Computed values

| Crystal | Symmetry | Case | Method | Remark | Result |
|---|---|---|---|---|---|
| orthorhombic Ti₃SiO₆ | Cmcm | - | r2SCAN+U | - | volume per atom 10.7 A^3/atom |
| monoclinic LuGa₃O₆ | C2/c | - | r2SCAN+rVV10 | - | net spin moment 0.00 μB/atom |
| monoclinic In₂Ge | P2₁/m | - | GGA-PBEsol | - | mass per unit volume 6.65 g cm⁻³; N(E_F) 0.34 per eV per atom |
| hexagonal MnNiGa | - | (0001) facet | r²SCAN | - | workfunction 3.69 eV |
| orthorhombic MnCuZnP₂ | Pnma | - | r2SCAN+rVV10 | - | maximum local magnetic moment 3.99 μ_B; μ_0M_s 0.62 T; unsigned degree of spin polarisation at E_F 76 %; E(lowest non-FM order) − E(FM) 38 meV per magnetic atom |
| tetragonal Ti₂Mn₂H | P4/mmm | - | r²SCAN | - | volume per atom 12.7 A^3/atom |
| Zr2O2Te | I4/mmm | (103) surface | r²SCAN | - | workfunction 3.00 eV |
| tetragonal AlSbO₄ (aluminium antimonate) | P4̄2₁m | - | r2SCAN+rVV10 | - | net spin moment 0.00 μB/atom |
| tetragonal HgSc₅Cr₅F₃₀ | I4̄ | - | r2SCAN+U | - | volume per atom 14.8 A^3/atom |
| monoclinic Cu₂SnPS₄F | P2₁/c | - | r2SCAN+rVV10 | - | mass per unit volume 4.16 g cm⁻³; E_hull (compound itself excluded from the hull) 56 meV per atom; atomization energy per atom 3.85 eV/atom |
| orthorhombic Fe₃O₃(OH)₃·H₂O | P2₁2₁2₁ | - | r2SCAN+U+rVV10 | - | volume per atom 8.1 A^3/atom |
| HoCCl6 | P-31m | - | r2SCAN+rVV10 | - | ΔE_f -1.47 eV/atom |
| monoclinic SrLa₂MnO₆ | C2/c | - | r2SCAN+U | - | maximum local magnetic moment 2.62 μ_B; μ_0M_s 0.00 T; E(lowest non-FM order) − E(FM) -2 meV per magnetic atom |
| rhombohedral HfZr₂O₆ | R3̄m | - | r²SCAN | - | net spin moment 0.00 μB/atom |
| hexagonal Si₂Se₃ | P6₃/mmc | - | r2SCAN+rVV10 | - | mass per unit volume 4.67 g cm⁻³; E_hull (compound itself excluded from the hull) 232 meV per atom; atomization energy per atom 3.77 eV/atom; N(E_F) 0.21 per eV per atom |
| hexagonal BaVO₃ | P6₃/mmc | - | r²SCAN | - | shear modulus G 86 GPa; Young's modulus 216 GPa |
| tetragonal Cs₂HgO₂ | I4/mmm | - | r²SCAN | - | ΔE_f -1.16 eV/atom |
| tetragonal Sr₈V₈O₂₃ | I4/mmm | - | r²SCAN | the magnetic order is undecided | maximum local magnetic moment 1.10 μ_B; μ_0M_s 0.10 T; unsigned degree of spin polarisation at E_F 90 % |
| hexagonal Be₇B₂C₃ | P6₃mc | (202̄1) facet | r²SCAN | may be polar | specific surface energy 1.82 J m⁻² |
| cubic CaW₄O₁₂ | Im3̄m | - | r²SCAN | - | ΔE_f -2.48 eV/atom |
| rhombohedral ZrFe₂Cu | R3m | - | r²SCAN | - | maximum local magnetic moment 3.03 μ_B; E(lowest non-FM order) − E(FM) -10.9 meV per magnetic atom |
| KSbO3 | R-3 | - | r²SCAN | - | net spin moment 0.00 μB/atom |
| orthorhombic Ti₂O₃ (dititanium trioxide) | Fddd | - | r²SCAN | the magnetic order is undecided | maximum local magnetic moment 0.37 μ_B; μ_0M_s 0.15 T; unsigned degree of spin polarisation at E_F 12 %; E(lowest non-FM order) − E(FM) 1 meV per magnetic atom |
| rhombohedral Y₂MgCo₅Ni₄ | R3m | double counting: fixed, bands: pbesol, kelvin: 600 | PBEsol+DMFT at 600 K with a fixed double counting, paramagnetic | - | DMFT gap in the paramagnetic phase 0.0 eV; correlation-induced mass enhancement calculated with DMFT 2.01; electronic specific heat coefficient γ per formula unit from dynamical mean-field theory 97.8 mJ/(mol K²); largest dynamically screened local magnetic moment along a single axis in the paramagnetic phase (DMFT) 0.79 μ_B; largest equal-time local moment ⟨m_z²⟩^(1/2) from dynamical mean-field theory (DMFT) 1.56 μ_B |
| Ag2HfTiO5 | Cmm2 | - | r²SCAN | - | mass per unit volume 6.99 g cm⁻³; E_hull (compound itself excluded from the hull) 62 meV per atom; atomization energy per atom 5.81 eV/atom |
| Ba4Mn2TaSbO11F | I4mm | - | r²SCAN | - | net spin moment 0.02 μB/atom |
| monoclinic Hf₂TeO₆ | P2₁/c | - | r2SCAN+rVV10 | - | mass per unit volume 8.60 g cm⁻³; E_hull (compound itself excluded from the hull) 24 meV per atom; atomization energy per atom 6.60 eV/atom |
| Ta2NbNiP2S2 | R3m | - | GGA-PBEsol | - | mass per unit volume 8.84 g cm⁻³; E_hull (compound itself excluded from the hull) 159 meV per atom; N(E_F) 0.48 per eV per atom |
| orthorhombic ScIn₄N₅ | Pnnm | - | r²SCAN | - | net spin moment 0.00 μB/atom |
| trigonal La₃Cu₂GaO₉ | P3̄c1 | - | r2SCAN+U | - | bulk modulus K 175 GPa |
| In2HfO5 | P-1 | - | r²SCAN | - | volume per atom 12.4 A^3/atom |
| trigonal Mg₃AgSb₃ | P3m1 | - | r2SCAN+rVV10 | - | ΔE_f -0.31 eV/atom |